[HSE06] molybdenite (MoS2) (P6_3/mmc), complex formed by a P dopant on a S site and a Mo monovacancy, 2H polytype, at the measured lattice, charge -3, C1 but nearly Cs symmetry, local vibrational mode: the highest of 2, mainly a stretch of S-P (remark: the structure may be metastable in r2SCAN): ν_harm = 547 1/cm
[DD-RSH-CAM] rutile GeO2 (P42/mnm), Li on Ge's site: ZPL energy for electron capture by the -2 charge state = 2.50 eV, Franck-Condon shift dFC for capture of an electron by a center of charge -2 = 1.59 eV, mean energy of the phonons coupled to electron capture by a center of charge -2 = 60 meV, lower-bound estimate of the Huang–Rhys parameter S for electron trapping in charge state -2 = 26.3, classical electron capture barrier ΔEb (initial charge -2) = 0.13 eV, vertical emission energy for radiative electron capture by the -2 state = 0.91 eV
[PBEsol on HSE06 geometries] c-Si, complex formed by substitutional Au and a Fe interstitial defect, charge 0, spin 3/2, about Cs symmetry, nucleus: Au with 4 Si at 2.33 to 2.47 Å and 1 Fe at 2.56 Å, part of the defect, 2.56 Å from the atom with the most spin (remark: another electronic state than HSE06's; not a gapped ground state in this method): atomic spin population (Voronoi partitioning) = 0.046 electrons
[r²SCAN on HSE06 geometries] alpha-Al2O3 (R-3c), complex formed by a C dopant on an Al site and a Ca dopant on an Al site, charge -3, spin 1/2, about C1 symmetry, nucleus: C with 2 O at 1.41 to 1.46 Å, 1 Al at 2.04 Å and 1 Ca at 2.75 Å, part of the defect and with the most spin: atomic spin population (Voronoi partitioning) = 0.736 electrons
[r2SCAN] H interstitial in an amorphous In-Hf mixed oxide (In:Hf = 5:1 by moles of metal), avg. over sites (remark: a learned potential made the glass; not checked against measurements; the RPA puts such levels lower in energy; some of its traps are shallow in r2SCAN, and may ionise in a larger cell): (1+/1-) charge transition level below the CBM = -0.82 eV, thermodynamic transition level ε(+1/-1) measured downwards from the CBM, after any downhill hop in each charge state = -0.79 eV
[HSE06 on r²SCAN geometries] amorphous Ga-Zn-O with Ga:Zn = 1:5, Ga atom (bonded to 4 O at 1.79 to 1.90 Å), quenched sample no. 4, free of defects (remark: such values missed their lab check; a learned potential made the glass): ⁷¹Ga quadrupole coupling constant (C_Q) = -20.6 MHz
[transition-state theory on RPBE with r²SCAN+rVV10's prefactor] Cu monomer at a close-packed step on Pt(100) (remark: the same calculation in r2SCAN+rVV10 missed its lab check on barriers; the prefactor is assumed, and may be tenfold off): exchange rate per path for step descent at 25 °C = 2.3e-05 s⁻¹, exchange rate per path for step descent at 100 °C = 0.068 s⁻¹, exchange rate per path for step descent at 250 °C = 600 s⁻¹, exchange rate per path for step descent at 400 °C = 92000 s⁻¹
[r2SCAN] an O vacancy near the interface of amorphous SiO2 on amorphous InGaZnO4, 0.8 Å into the amorphous InGaZnO4 from interface 1, total charge +2, reaction: among the atoms of H in the O vacancy + H on a nearby anion, a step that breaks Zn-O, Zn-O, O-H and Si-H and forms Ga-O, Zn-O, Zn-O, O-H and Si-H (remark: one path at one site in one model; a more direct path may be much lower; an end point may not be fully relaxed; only one step of a longer route, starting from an intermediate; the reactants have a lower arrangement; not checked against measurements): forward reaction barrier = 0.93 eV